DFT results

Q: What does r2SCAN give for ordered LiGaS0.5Te1.5 (C2, No. 5)?
A: The average nearest-neighbor distance at the 4-coordinate Ga site is 2.546 angstrom.

Q: What does r2SCAN give for Cs2NaAlBr3F3 (Fmm2)?
A: The highest Γ-point phonon frequency of the simulation cell is 773.2 cm-1.

Q: What does PBEsol+DMFT give for VTiCN (R3m, No. 160) (7.5 GPa)?
A: The max. long-lived d moment (PM state) is 0.176 Bohr magnetons, the highest instantaneous on-site magnetic moment of the d electrons is 1.750 Bohr magnetons and the mass enhancement m*/m is 1.238.

Task: estimate the rVV10 result for SnSb2S2Te2 (R3m, No. 160) (+0.8% uniaxial deformation along [1-100]).
Answer: wavenumber of the lowest-lying optical phonon at the Brillouin zone centre (negative if imaginary) 17.51 cm-1